At the PBEsol ΔSCF on r2SCAN+rVV10 geometries level, a surface Ru atom (bonded to 6 Al and 4 Ru, and to Cl of the adsorbate; 0.2 Å above the adsorbate-free surface's top heavy atom; one of 4 alike) beside intact adsorbed WCl5 on bare RuAl(110) surface (adsorption density 1.00 nm⁻²) (remark: its lab check passed, but had no case like this; at best metastable, as a reacted form is lower) shows a core-level Ru 3d5/2 binding-energy shift (relative to the substrate's own line) of 0.27 eV.